Calculated properties

Compound; Case; Method; Remark; Result
RuH(PF2)* → Ru(PF2)* + H* on Ru(0001); -; optB88-vdW//rev-vdW-DF2; the same calculation in rev-vdW-DF2 missed its lab check; E_TS − E_IS, with the adsorbed reactant as initial state 0.16 eV
reaction (Cp)* → cyclo[CCHCHCHCH]* + H* on Rh(111) precovered with 4.0 CO per nm²; slab cell with a surface area of 1.01 nm²; rev-vdW-DF2; this method missed its lab check on clean surfaces' barriers; "E_TS − E_IS, with the adsorbed reactant as initial state 1.23 eV; reverse barrier height, E_b,rev, from products at infinite separation on the surface 0.40 eV; TS energy shift, covered minus clean surface, gas-referenced -0.19 eV"
reaction Ru(tmm)(CO)3* → Ru(tmm)(CO)2* + CO* on Al-terminated RuAl(100); tmm: trimethylenemethane; rev-vdW-DF2; "this method missed its lab check; DFT didn't follow the whole path"; "E_TS − E_IS, with the adsorbed reactant as initial state 0.36 eV; transition-state energy relative to the gas-phase reactant -1.17 eV"
BHBr2* → BBr2* + H* on W(110); -; rev-vdW-DF2; this method missed its lab check; "E_TS − E_IS, with the adsorbed reactant as initial state 0.50 eV; transition-state energy relative to the gas-phase reactant -2.32 eV"
the reaction CCCHCCF2* → CCCHCCF* + F* on Al-terminated θ-CuAl2(001); -; rev-vdW-DF2; this method missed its lab check; E_TS − E_IS, with the adsorbed reactant as initial state 0.27 eV
bond cleavage in Ti(CH2)(CH3)* to yield Ti(CH3)* and CH2* on the Si-terminated TiSi(210) slab (bulk cell with b < c < a); -; RPBE//rev-vdW-DF2; -; E_TS − E_IS, with the adsorbed reactant as initial state 0.73 eV
cyclo[CCCH2CH2CHCCH2CH]* → CCH2CH2CHCCH2CHC* on Ir(211); -; optB88-vdW//rev-vdW-DF2; the same calculation in rev-vdW-DF2 missed its lab check; E_TS − E_IS, with the adsorbed reactant as initial state 0.93 eV
CHCHCHCHCHCH* → CHCHCHCHCHC* + H* on Co(0001); -; rev-vdW-DF2; this method missed its lab check; E_TS − E_IS, with the adsorbed reactant as initial state 0.46 eV
reaction Ta((CH3)3CN)(NH3)* → Ta((CH3)3CNH)(NH2)* on N-terminated ε-TaN(10-11); -; r2SCAN+rVV10//rev-vdW-DF2; "the same calculation in rev-vdW-DF2 missed its lab check; a much lower path may exist"; E_TS − E_IS, with the adsorbed reactant as initial state 1.31 eV
*AlBrI2 → *AlI2 + *Br on Al3Ti(110) (Al-terminated); -; r2SCAN+rVV10//rev-vdW-DF2; the same calculation in rev-vdW-DF2 missed its lab check; "E_TS − E_IS, with the adsorbed reactant as initial state 0.10 eV; transition-state energy relative to the gas-phase reactant -2.32 eV"
elementary step Ti(HN(CH3)2)(NH)* → Ti(NH)* + HN(CH3)2* over N–Ti-terminated TiN(100); -; RPBE//rev-vdW-DF2; -; E_TS − E_IS, with the adsorbed reactant as initial state 1.02 eV
elementary step CH3N(CH3)CHC(CH3)(O)O* + * → CH3N(CH)CH3* + CH3C(O)O* on Cu(111); -; optB88-vdW//rev-vdW-DF2; the same calculation in rev-vdW-DF2 missed its lab check; E_TS − E_IS, with the adsorbed reactant as initial state 0.51 eV
the reaction CHCC* → CH* + C2* on Al/Ni-terminated NiAl(110); -; rev-vdW-DF2; this method missed its lab check; E_TS − E_IS, with the adsorbed reactant as initial state 1.33 eV
reaction cyclo[CH(Si)CHCHCHCH]* → (Cp)* + Si* on Si-terminated PtSi(011) (axes b < a < c); -; RPBE//rev-vdW-DF2; -; E_TS − E_IS, with the adsorbed reactant as initial state 0.67 eV
reaction Ti(CH3)2(Cp)* → Ti(CH3)2* + (Cp)* on Si-terminated C54-TiSi2(111); -; RPBE//rev-vdW-DF2; "the path may rise further; only an estimate, as no saddle converged"; E_TS − E_IS, with the adsorbed reactant as initial state 1.36 eV
elementary step CH3CH* + * → CH3* + CH* on Ni(111); -; r2SCAN+rVV10//rev-vdW-DF2; the same calculation in rev-vdW-DF2 missed its lab check; E_TS − E_IS, with the adsorbed reactant as initial state 1.04 eV
Me-amd* + SiH2* formation from SiH2N(C(CH3)(NCH3))(CH3)* on (100)-oriented, Co/Si-terminated CoSi; Me-amd: N,N'-dimethylacetamidinate; RPBE//rev-vdW-DF2; -; E_TS − E_IS, with the adsorbed reactant as initial state 0.17 eV
Al(C2H5)2(acac)* decomposition to Al(C2H5)2* and acac* over Al/Ir-terminated IrAl(110); acac: acetylacetonate; optB88-vdW//rev-vdW-DF2; "the same calculation in rev-vdW-DF2 missed its lab check; a bond is so stretched that an adsorbate may be little more than its pieces; the barrier may be far too high, as the path may not begin at the reactant's lowest pose"; E_TS − E_IS, with the adsorbed reactant as initial state 0.80 eV
the reaction Ni(cyclo[CCHCHCHCH])* → Ni* + cyclo[CCHCHCHCH]* on Ni-terminated δ-Ni2Si(100) (axes b < a < c); -; RPBE//rev-vdW-DF2; the saddle has no imaginary mode on a rigid slab; E_TS − E_IS, with the adsorbed reactant as initial state 0.64 eV
the reaction SiClN(C(CH3)(NCH(CH3)2))(CH(CH3)2)* → iPr-amd* + SiCl* on Ni/Si-terminated NiSi(111); iPr-amd: N,N'-diisopropylacetamidinate; r2SCAN+rVV10//rev-vdW-DF2; "the same calculation in rev-vdW-DF2 missed its lab check; the surface itself rearranges"; E_TS − E_IS, with the adsorbed reactant as initial state 0.92 eV
the reaction MoF2* → MoF* + F* on Mo(110) precovered with 3.6 F per nm²; 1.12 nm² cell; rev-vdW-DF2; this method missed its lab check on clean surfaces' barriers; "E_TS − E_IS, with the adsorbed reactant as initial state 0.99 eV; reverse barrier height, E_b,rev, from products at infinite separation on the surface 0.75 eV; TS energy shift, covered minus clean surface, gas-referenced 0.01 eV"
carbon-depositing step COH* → OH* + C* on mixed aluminum/cobalt-terminated CoAl(110); -; optB88-vdW//rev-vdW-DF2; the same calculation in rev-vdW-DF2 missed its lab check; E_TS − E_IS, with the adsorbed reactant as initial state 0.88 eV
dissociation of Ti(CH3C(CH2)CH3)Cl3* into TiCl3* and CH3C(CH2)CH3* on Al-terminated γ-TiAl(110); -; rev-vdW-DF2; this method missed its lab check; E_TS − E_IS, with the adsorbed reactant as initial state 0.39 eV
elementary step MoO(NH3)(OH)* → MoO2(NH3)* + H* on β-Mo2N(001) (Mo/N termination); -; RPBE//rev-vdW-DF2; -; E_TS − E_IS, with the adsorbed reactant as initial state 0.80 eV